Computed values

The (10-12) face of samarium zirconium nitride SmZr2N3 (space group P-3m1) was studied in RPBE, where its RPBE-calculated hydrogen adsorption energy ΔE_H* equals -0.27 eV.

Within r2SCAN+U+rVV10, CuPd(HCO3)(NO3)3 (space group P21) is found to have a decomposition energy (negative if stable) of 40 meV atom⁻¹.

Within r2SCAN, NaCa14B5N15 (space group P4) is found to have a formation energy from the elements of -1.2 eV atom⁻¹.

Within r2SCAN, ZrTiO4 (space group P2/c) is found to have a V/N of 13 A^3/atom.

Within r2SCAN, Ba2LaYPd4 (space group Pm) is found to have a formation energy from the elements of -0.7 eV atom⁻¹.

The (110) face of AuCO3 (space group Cmcm) was studied in r2SCAN (remark: perhaps lowered by a distortion), where its surface energy σ equals 0.1 J/m².

LaAl3C3 (space group Pnma) was studied in r2SCAN, where its calculated density equals 4.51 g/cm^3, its decomposition energy (negative if stable) equals 40 meV atom⁻¹ and its atomization energy per atom equals 5.64 eV atom⁻¹.

The (0001) face of gallium zirconium selenide Ga2ZrSe4 (space group R3m) was studied in r2SCAN, where its work function equals 3.5 eV.

Within r2SCAN, the (11-20) face of magnesium rhodium germanide MgRh2Ge2 (space group P-3m1) (remark: on (11−20), next to Mg and Rh) is found to have a r²SCAN co-adsorption energy of adjacent H2 fragments of -0.63 eV.

CuSc7O12 (space group R-3) was studied in r2SCAN, where its shear modulus of elasticity equals 81 GPa and its elastic modulus equals 210 GPa.

Within r2SCAN+rVV10, the Ca-La-Ni compound Ca3La2Ni7 (space group R3m) (remark: the magnetic order is undecided) is found to have a largest atomic magnetic moment of 0.38 μB, a Js of 0.04 T and an abs(P(EF)) of 35 %.

Within r2SCAN, the copper aluminum phosphide Cu17AlP9 (space group I-4m2) is found to have a shear modulus of elasticity of 41 GPa and an elastic modulus of 111 GPa.

the calcium gold iodide Ca3AuI5 (space group P-3m1) was studied in r2SCAN+rVV10, where its bulk modulus B0 equals 16 GPa.

Within r2SCAN, the (100) face of scandium gallium nitride ScGa3N4 (space group Pmn21) is found to have a surface energy σ of 1.8 J/m².

Within r2SCAN+U, the copper vanadium oxide CuVO3 (space group Pnma) is found to have a calculated smallest direct gap of 0.80 eV.

Within r2SCAN, the (100) face of Fe-Ga compound Fe9Ga (space group P4/m) is found to have a work function of 4.4 eV.

Tl4ScIn3S8 (space group Cc) was studied in r2SCAN+rVV10, where its formation energy from the elements equals -0.9 eV atom⁻¹.

the Sr-Ca-Cu-Al compound SrCaCu2Al (space group Imm2) was studied in r2SCAN, where its formation energy from the elements equals -0.2 eV atom⁻¹.

Within r2SCAN, Nb7Tl2C6 (space group P-3m1) is found to have a calculated density of 9.26 g/cm^3, an atomization energy per atom of 6.83 eV atom⁻¹ and a DOS at the Fermi level of 0.274 per eV per atom.

LiMg14InS16 (space group I4/mmm) was studied in HSE06, where its calculated fundamental gap including spin–orbit effects equals 3.00 eV, its calculated density equals 2.86 g/cm^3 and its decomposition energy (negative if stable) equals 16 meV atom⁻¹.

BiNb3O10 (space group P-1) was studied in r2SCAN, where its calculated density equals 6.18 g/cm^3, its decomposition energy (negative if stable) equals 85 meV atom⁻¹ and its atomization energy per atom equals 5.92 eV atom⁻¹.

Within LDA, the nickel platinum phosphide Ni2PtP (space group Cmcm) is found to have a formation energy from the elements of -0.5 eV atom⁻¹.

lanthanum titanium oxynitride (space group I212121) was studied in HSE06, where its calculated VBM–CBM gap equals 2.3 eV.

Within r2SCAN, the (110) face of monoclinic gallium(III) sulfide (space group Cc) (remark: may be polar) is found to have a surface energy σ of 0.5 J/m².

Within r2SCAN, double perovskite Sr2CdTeO6 is found to have a net magnetization of 0.0 Bohr magnetons per atom.

Within r2SCAN+U, KCuO2 (space group Cmcm) is found to have a calculated density of 3.24 g/cm^3 and a decomposition energy (negative if stable) of -39 meV atom⁻¹.

Li8Ba3Ca3Si4N12 (space group P2) was studied in r2SCAN, where its high-frequency dielectric constant ε∞ (r2SCAN) equals 4.98.

LiNi6I12Br (space group R-3) was studied in HSE06, where its calculated smallest direct gap equals 2.02 eV.

PtZrO4 (space group P-421m) was studied in r2SCAN, where its net magnetization equals 0.0 Bohr magnetons per atom.

Within r2SCAN, the lutetium beryllium aluminum oxide LuBeAlO4 (space group Pnma) is found to have a formation energy from the elements of -3.4 eV atom⁻¹.

BaCH4 (space group Pnma) was studied in r2SCAN, where its net magnetization equals 0.0 Bohr magnetons per atom.

Within r2SCAN, Zn3Ge7P6 (space group P-4m2) is found to have a shear modulus of elasticity of 55 GPa and an elastic modulus of 133 GPa.